Within PBEsol on HSE06 geometries, Au_Si-In_Si in Si-I (charge -1, spin 1/2, about Cs symmetry, nucleus: Si with 3 Si at 2.32 to 2.36 Å and 1 Au at 2.38 Å, with the most spin, mean of 2 alike) is found to have a spin-up minus spin-down electron count in the atom's Voronoi cell of 0.138 electrons.
A Ga atom (bonded to 4 O; 3.14 Å from the defect) at an O vacancy with one H 2.5 Å away (charge -1; as H on metal; the missing O was bonded to 1 Ga and 2 Zn; the metals nearest to the vacant site are Ga at 1.6 Å, Zn at 1.7 Å, Zn at 2.2 Å, Ga at 2.9 Å and Ga at 3.3 Å) in amorphous Ga-Zn mixed oxide with a molar Ga-to-Zn ratio of 1:1 was studied in r2SCAN (remark: such values missed their lab check; a learned potential made the glass; metals trap two of the electrons), where its nuclear quadrupole coupling constant C_Q of ⁷¹Ga equals 19.5 MHz and its electric field gradient asymmetry parameter equals 0.45.
The point defect Mo_Ga in β-Ga2O3 (Ga site with O coordination number 4 and average bond distance 1.84 Å, supercell moment 0 μB for charge +3, 1 μB for charge +2, metastable atomic arrangement for charge +2) was studied in HISS (remark: such barriers missed their lab check, and real ones can be far lower), where its electron capture barrier E_b (classical, CCD, initial charge state q = +3) equals 0.93 eV and its Marcus electron-capture barrier, q = +3 equals 0.67 eV.
Within r2SCAN+rVV10 on r2SCAN geometries, one impact of a neutral 25 eV Br atom on β-Si3N4(0001), bare and reconstructed (incident along the normal, aimed at a point 0.1 Å from the highest Si atom, on a line that passes 0.10 Å from Si 0.6 Å below the top and 1.66 Å from N at the top, slab at 0 K, at the moment of the greatest force on the projectile) (remark: not checked against measurements; one trajectory, not a mean) is found to have a potential energy relative to the slab at rest and the projectile at infinity of 9.48 eV.